Computed values

Within HSE06+D3, SiAsS in P-1 (remark: with a line 91% as strong at 217 cm⁻¹) is found to have a HSE06 phonon frequency ω of the strongest Raman-active mode with 150 < ω < 450 cm⁻¹ of 361 1/cm.
triclinic Sb2Br5Cl in P1 (window: 150 450) was studied in HSE06+D3, where its HSE06 phonon frequency ω of the strongest Raman-active mode with 150 < ω < 450 cm⁻¹ equals 185 1/cm, its HSE06 differential Raman cross section per unit volume of the most intense peak between 150 and 450 cm⁻¹ equals 6166.2 10⁻⁹ per cm and steradian, its total Raman dS/dΩ (HSE06, non-LO modes, 150–450 cm⁻¹) equals 10928.4 10⁻⁹ per cm and steradian, its integrated intensity of the strongest Raman peak between 150 and 450 cm⁻¹ relative to the whole spectrum (HSE06) equals 40 % and its maximum phonon frequency ω_max at Γ (HSE06, no NAC) equals 359 1/cm.
Within HSE06, Rb2ZnSnSe4 in I-42m (window: 150 450) is found to have a HSE06 phonon frequency ω of the strongest Raman-active mode with 150 < ω < 450 cm⁻¹ of 199 1/cm, a HSE06 differential Raman cross section per unit volume of the most intense peak between 150 and 450 cm⁻¹ of 1709.3 10⁻⁹ per cm and steradian, a total Raman dS/dΩ (HSE06, non-LO modes, 150–450 cm⁻¹) of 2565.9 10⁻⁹ per cm and steradian, an integrated intensity of the strongest Raman peak between 150 and 450 cm⁻¹ relative to the whole spectrum (HSE06) of 50 % and a maximum phonon frequency ω_max at Γ (HSE06, no NAC) of 255 1/cm.